First-principles data

crystal & symmetry & system & theory & remark & result \\
\hline
tetragonal perovskite BaTiO3 & - & cadmium replacing titanium (CdTi) & HSE06 hybrid DFT & the perfect host is probably unstable at 0 K & minimum Cd–O interatomic distance in charge state 0 2.15 Å; Cd displacement from the ideal lattice site, charge state 0 0.08 Å; minimum Cd–O interatomic distance in charge state -2 2.19 Å; Cd displacement from the ideal lattice site, charge state -2 0.09 Å \\
Aurivillius-phase SrBi2Ta2O9 & Cmc2_1 & cadmium replacing strontium (CdSr) & DD-RSH-CAM & - & minimum Cd–O interatomic distance in charge state 0 2.32 Å; Cd displacement from the ideal lattice site, charge state 0 0.09 Å \\